MACE-MPA-0 (machine-learned potential) gives the indium gallium aluminum arsenide InGa₂AlAs₄ in #82 a shear modulus (Hill average) of 26.91 GPa, a Young's modulus (Hill average) of 70.42 GPa, an elastic constant C11 of 80.09 GPa, an elastic constant C12 of 52.44 GPa, an elastic constant C13 of 51.98 GPa and an elastic constant C33 of 78.35 GPa.